Simulation summary

- gaseous MoCl3(OtBu), name: (tert-butoxo)trichloromolybdenum: ωB97M-V//ωB97X-D3(BJ) (remark: not checked against measurements) ionisation energy (vertical) 8.34 eV, first adiabatic ionization energy 7.89 eV, vertical electron affinity (VEA) 1.41 eV, adiabatic electron affinity (EA_a) 2.38 eV, anion VDE 3.21 eV
- gaseous BMe(NMe3), name: methyl(trimethylamine)boron: CCSD(T)//ωB97X-D3(BJ) (remark: not checked against measurements) ionisation energy (vertical) 5.88 eV, first adiabatic ionization energy 5.34 eV
- gaseous CoI(CO)2, name: dicarbonyliodocobalt: CCSD(T)//ωB97X-D3(BJ) (remark: not checked against measurements; lacks the spin-orbit correction) ionisation energy (vertical) 8.67 eV
- gaseous SeO3, name: selenium trioxide: B2GP-PLYP-D3(BJ)//ωB97X-D3(BJ) ionisation energy (vertical) 13.14 eV, adiabatic electron affinity (EA_a) 3.21 eV
- gaseous SbCl2(SH), name: dichloro(sulfanyl)antimony: ωB97M-V//ωB97X-D3(BJ) (remark: not checked against measurements) ionisation energy (vertical) 10.10 eV, first adiabatic ionization energy 9.62 eV, vertical electron affinity (VEA) 0.35 eV, adiabatic electron affinity (EA_a) 1.90 eV, anion VDE 3.32 eV
- gaseous Mo(NtBu)(OH), name: (tert-butylimido)(hydroxo)molybdenum: PBE0-D3(BJ)//ωB97X-D3(BJ) (remark: not checked against measurements) ionisation energy (vertical) 7.47 eV, first adiabatic ionization energy 6.98 eV, vertical electron affinity (VEA) 0.57 eV, adiabatic electron affinity (EA_a) 0.64 eV, anion VDE 0.63 eV
- gaseous SnMe3(iPr), name: isopropyltrimethyltin: ωB97M-V//ωB97X-D3(BJ) (remark: not checked against measurements) ionisation energy (vertical) 8.78 eV, first adiabatic ionization energy 7.78 eV
- gaseous Zr(OtBu)4, name: tetrakis(tert-butoxo)zirconium: PBE0-D3(BJ)//ωB97X-D3(BJ) (remark: not checked against measurements) ionisation energy (vertical) 8.59 eV, first adiabatic ionization energy 8.31 eV